Simulation summary

compound & space group & system & theory & remark & E_a for diffusion at constant c_v [eV] \\
\hline
Ru2Al3 & #139 & W diffusion via vacancies, on the Ru sublattice, in a pair with one Ru vacancy & r2SCAN meta-GGA & this method missed its lab check; an upper bound & 3.05 \\
NiAl & #221 & In diffusion via vacancies, begun from In on an Ni site and an Ni vacancy, lowest pair configuration with In relocated to an Al site & RPBE on r2SCAN geometries & the same calculation in r2SCAN missed its lab check; an upper bound & 2.04 \\
Ti2AlN & #194 & Mn diffusion via vacancies, on the Al sublattice, in a pair with one Al vacancy & optB86b-vdW on r2SCAN geometries & the same calculation in r2SCAN missed its lab check & 0.79 \\
Ni2Al3 & #164 & Cr diffusion via vacancies, on the Ni sublattice, in a pair with one Ni vacancy & optB86b-vdW on r2SCAN geometries & the same calculation in r2SCAN missed its lab check; an upper bound & 2.01 \\
ZrN & #225 & Ir diffusion via vacancies, on the N sublattice, in a pair with one N vacancy & RPBE on r2SCAN geometries & the same calculation in r2SCAN missed its lab check & 3.07 \\
ScAl & #221 & Ir diffusion via vacancies, on the Al sublattice, in a pair with one Al vacancy & optB86b-vdW on r2SCAN geometries & the same calculation in r2SCAN missed its lab check; the whole cell distorts, so it may depend on the cell's size; an upper bound & 2.32 \\
IrAl & Pm-3m & Li migration by the vacancy mechanism, on Al's site, paired with a vacancy of Al & r2SCAN meta-GGA & this method missed its lab check; the ideal crystal is unstable in this method; may not be converged with the cell's size; an upper bound & 2.97 \\
NbN & P-6m2 & Cd migration by the vacancy mechanism, on Nb's site, paired with a vacancy of Nb & RPBE on r2SCAN geometries & the same calculation in r2SCAN missed its lab check & 2.38 \\
RuAl & #221 & K diffusion via vacancies, on the Ru sublattice, in a pair with one Ru vacancy & r2SCAN meta-GGA & this method missed its lab check; may not be converged with the cell's size; an upper bound & 1.78 \\